{"compound": "La3Sc7Ir4", "space_group": "C2/m, No. 12", "method": "DFT (r2SCAN)", "mean atoms-in-molecules (AIM) charge on La [e]": 1.16, "mean atoms-in-molecules (AIM) charge on Sc [e]": 1.13, "mean atoms-in-molecules (AIM) charge on Ir [e]": -2.84}
{"compound": "Y2PtAl8", "space_group": "P4/mmm, No. 123", "method": "DFT (r2SCAN)", "D(EF) [per eV per atom]": 0.27}
{"compound": "Ca2HfTaP4", "space_group": "P2/m, No. 10", "method": "DFT (r2SCAN)", "Hf 5d orbital occupancy per atom": 2.9, "Ta 5d orbital occupancy per atom": 3.8, "P 3p orbital occupancy per atom": 4.2, "centre of gravity of the occupied P 3p states with respect to the Fermi energy [eV]": -3.19}
{"compound": "La3AgAl3Ge2", "space_group": "P-62m, No. 189", "method": "DFT (r2SCAN)", "ρλ figure of merit along the worst transport axis [×10⁻¹⁶ Ω m²]": 40.3}
{"compound": "Ta3Cu3N", "space_group": "Fd-3m, No. 227", "method": "DFT (r2SCAN)", "L*": 77, "a* coordinate in CIELAB color space": -2, "b* (CIELAB color)": 6, "C*": 6}
{"compound": "RbMnH3", "space_group": "P63/mmc, No. 194", "method": "DFT (r2SCAN)", "splitting between the top valence band and the next same-spin band [eV]": 0.00}
{"compound": "Zr3Mn2Cu", "space_group": "P4/mmm", "method": "DFT (r2SCAN)", "ε2 at 3 eV excluding the intraband (Drude) term": 11, "ε2 at 5 eV excluding the intraband (Drude) term": 8.3}
{"compound": "NaMnSb", "space_group": "P4/nmm", "method": "DFT (r2SCAN)", "electric field gradient Vzz at Na [×10²¹ V/m²]": -0.13, "EFG asymmetry (Na)": 0.00, "magnitude of e²qQ/h at the Na site [MHz]": 0.328, "highest zero-field quadrupole resonance frequency of the Na nuclei [MHz]": 0.164, "electric field gradient Vzz at Mn [×10²¹ V/m²]": 1.00, "EFG asymmetry (Mn)": 0.00}
{"compound": "HfZr3C2Sb2", "space_group": "P3m1, No. 156", "method": "DFT (r2SCAN)", "K0 [GPa]": 145}
{"compound": "LiIn2VCl5", "space_group": "Cmc21", "method": "r2SCAN+U+rVV10", "net spin moment [μB per atom]": 0.33}
{"compound": "CuAuTe2", "space_group": "C2/m, No. 12", "method": "r2SCAN+rVV10", "real part of the dielectric function at 633 nm": -0.67, "ε2 at 633 nm": 21}
{"compound": "TbNi(SO4)(OH)3", "space_group": "Pnma, No. 62", "method": "r2SCAN+U", "E_form [eV atom⁻¹]": -1.94}
{"compound": "Fe8Sn", "space_group": "I4/mmm", "method": "DFT (r2SCAN)", "E_form [eV atom⁻¹]": 0.12}
{"compound": "Mg8Ag6Sn", "space_group": "R-3, No. 148", "method": "DFT (r2SCAN)", "spectral width of the hyperbolic regime [eV]": 0.00, "average imaginary part of the interband relative permittivity (800–2500 nm)": 45}
{"compound": "Cr2IrC", "space_group": "P63/mmc, No. 194", "method": "DFT (r2SCAN)", "electric field gradient Vzz at Cr [×10²¹ V/m²]": 1.06, "EFG asymmetry (Cr)": 0.53, "magnitude of e²qQ/h at the Cr site [MHz]": 3.85, "highest zero-field quadrupole resonance frequency of the Cr nuclei [MHz]": 2.01, "electric field gradient Vzz at C [×10²¹ V/m²]": 0.46, "EFG asymmetry (C)": 0.39}
{"compound": "CaNiAl", "space_group": "Pnma, No. 62", "method": "DFT (r2SCAN)", "first-neighbor distance r(Ni–Al) [Å]": 2.46, "first-neighbor distance r(Ca–Ni) [Å]": 2.88}